B2 CsBr, under an applied pressure of 4 GPa
functional: r²SCAN
hole effective mass (harmonic mean over directions): 0.941 m0
temperature of fusion (T_fus): 1965 K
lab value: CsBr (Pm-3m) at ambient pressure: melting point = 636 °C, or 909 K (approximate)

ordered ZrSe1.5S0.5, 2D sheet
functional: PBE
hole effective mass (harmonic mean over directions): 0.181 m0